First-principles data

WO3 (P4/nmm), +4.5% shear strain between [001] and [110] | HSE06 | calculated direct band gap 1.770 eV | strain energy per atom 5.352 meV/atom | shear stress component 2.747 GPa [expt.: unstrained WO3 (P21/c): smallest direct gap = 3.5 eV (direct optical gap, photoelectrochemical)]
MgIn2SeS3 (P1) | r²SCAN+D3(BJ) (remark: doubtful: it includes the strain energy of another functional's geometry) | formation enthalpy -1.03 eV atom⁻¹
Ag2Cu3Al3 (R32) | r2SCAN | DOS within ~0.2 eV of EF 0.298 states/eV per atom
TaPtCu (P-6m2) | LDA | volume per atom 14.2 Å³/atom
stannite Cu2CoSiS4 | rMS-RPBEl (remark: not the ground state) | magnetic moment per atom 0.38 Bohr magnetons per atom
ordered Sr0.75Ca0.25O (Pm-3m), uniaxial strain ∥ [001]: -0.5% | HSE06+BSE | refractive index at λ = 589 nm from the Bethe–Salpeter equation 2.042
WIrGe (F-43m) | PET-MAD-S 1.6 (machine-learned potential) | volume per atom 17.3 Å³/atom
MoAuZn (P4mm) | PBEsol | volume per atom 15.2 Å³/atom
YCu2As2 (P-3m1) | AM05 | volume per atom 18.1 Å³/atom
ZrCoAl5 (P4/mmm) | AM05 | DOS within ~0.2 eV of EF 0.339 states/eV per atom
TaFePtPd (I-4m2) | r2SCAN | formation enthalpy -0.36 eV atom⁻¹
ordered NaMgSb0.5P0.5 (P4mm), superlattice with a 1 + 1 repeat | PET-OMat-S (machine-learned potential) | GH 18.71 GPa | Hill-averaged Young's modulus 46.69 GPa | highest Gamma-point phonon wavenumber of the calculated cell 312.7 cm⁻¹ | isotropic Poisson ratio (VRH) 0.247 | longitudinal wave speed cL in a polycrystal 4.484 km s⁻¹ | vt (polycrystal) 2.597 km s⁻¹
rhombohedral antimony telluride (R-3m) | optB88-vdW | calculated bandgap energy 0.00 eV [expt.: band gap = 0.3 eV (rhombohedral)]
Hf3GeO8 (I-42m) | PBEsol | volume per atom 10.7 Å³/atom
Hf2GaP (Cmcm) | HSE06 | volume per atom 18.3 Å³/atom
LaZnGe2Si (I4mm) | HSE06 | DOS within ~0.2 eV of EF 0.292 states/eV per atom